First-principles data

BeWO4 (F-43m) (temperature: 300) was studied in Boltzmann equation in the hybrid HSE06, where its phonon ⟨Γ/ω⟩ at 300 K (HSE06, BTE) equals 25.75 %.
K$_{2}$I$_{4}$O$_{11}$ (No. 1) (temperature: 300) was studied in Boltzmann equation in the hybrid HSE06, where its phonon ⟨Γ/ω⟩ at 300 K (HSE06, BTE) equals 10.07 %.
Within Boltzmann equation in the hybrid HSE06, the beryllium chromium sulfide BeCr$_{2}$S$_{4}$ (No. 227) (temperature: 300) is found to have a phonon ⟨Γ/ω⟩ at 300 K (HSE06, BTE) of 0.29 % and an off-diagonal fraction κ$_{OD}$/κ$_{L}$ at 300 K from phonon Boltzmann transport at the HSE06 level of 0.70 %.
In$_{3}$AgSb$_{2}$Te$_{2}$ (No. 115) (temperature: 300) was studied in Boltzmann equation in the hybrid HSE06, where its phonon ⟨Γ/ω⟩ at 300 K (HSE06, BTE) equals 2.44 % and its off-diagonal fraction κ$_{OD}$/κ$_{L}$ at 300 K from phonon Boltzmann transport at the HSE06 level equals 2.25 %.
AlMoF6 (R-3) (temperature: 300) was studied in Boltzmann equation in the hybrid HSE06, where its phonon ⟨Γ/ω⟩ at 300 K (HSE06, BTE) equals 2.03 % and its off-diagonal fraction κ$_{OD}$/κ$_{L}$ at 300 K from phonon Boltzmann transport at the HSE06 level equals 5.07 %.
the platinum vanadium oxide PtVO$_{4}$ (No. 109) (temperature: 300) was studied in Boltzmann equation in the hybrid HSE06, where its phonon ⟨Γ/ω⟩ at 300 K (HSE06, BTE) equals 1.21 % and its off-diagonal fraction κ$_{OD}$/κ$_{L}$ at 300 K from phonon Boltzmann transport at the HSE06 level equals 2.23 %.
WBO$_{3}$ (No. 167) (temperature: 300) was studied in Boltzmann equation in the hybrid HSE06, where its phonon ⟨Γ/ω⟩ at 300 K (HSE06, BTE) equals 0.70 % and its off-diagonal fraction κ$_{OD}$/κ$_{L}$ at 300 K from phonon Boltzmann transport at the HSE06 level equals 1.00 %.
Within Boltzmann equation in the hybrid HSE06+D3, Ge$_{2}$SiAs (No. 166) (temperature: 300) is found to have a phonon ⟨Γ/ω⟩ at 300 K (HSE06, BTE) of 0.28 % and an off-diagonal fraction κ$_{OD}$/κ$_{L}$ at 300 K from phonon Boltzmann transport at the HSE06 level of 0.71 %.